transition-state theory on optB88-vdW//r2SCAN+rVV10 (no better than guessing on published processes) predicts that the initial uptake of tricarbonyl(trimethylenemethane)ruthenium after the inhibitor trimethoxy(propyl)silane (100 Pa; a layer with a one-molecule gap in each cell wherever it stays) on bare Ru(0001) vs. a-TiO2 (4.1 OH/nm²) (at 10 Pa precursor) (remark: r2SCAN+rVV10 missed its lab check on sticking probabilities; first steps on ideal surfaces, not a film's selectivity; one patch of a glass that a learned potential made; the limits are for a further step that takes 1 s or no time; this approach missed its lab check on selectivity; uptake on Ru(0001) may be too high) has a lower limit of log10 of the uptake rate on Ru(0001) over that on TiO2 (250 °C) of 7.8, a lower limit of log10 of the uptake rate on Ru(0001) over that on TiO2 (350 °C) of 7.3, a upper limit of log10 of the uptake rate on Ru(0001) over that on TiO2 (250 °C) of 9.6 and a upper limit of log10 of the uptake rate on Ru(0001) over that on TiO2 (350 °C) of 10.9.